Calculated properties

Formula, Space group, Case, Theory, Result
Co6PtNi, C2/m, -1.2% uniaxial strain along [100], PBEsol, longest Ni–X distance (X = first-shell neighbor) 2.476 Å; mean transverse normal strain 0.398 %
Mg4Pd3Zn, No. 166, -, PET-MAD-S 1.6 (machine-learned potential), ΔEf -0.58 eV atom⁻¹
Be2SbN3, No. 36, -, PET-OMat-S (machine-learned potential), "polycrystalline shear modulus in the Voigt-Reuss-Hill approximation 121.3 GPa; modulus of elasticity (Hill average) 291.2 GPa; Hill-averaged Poisson ratio 0.200; speed of sound (longitudinal, polycrystalline) 7.964 km/s; S-wave velocity of the polycrystalline material 4.876 km/s; θD from the mean sound velocity 747.4 K"
Sc2ZnSb4, No. 115, -, MS0, ΔEf -0.53 eV atom⁻¹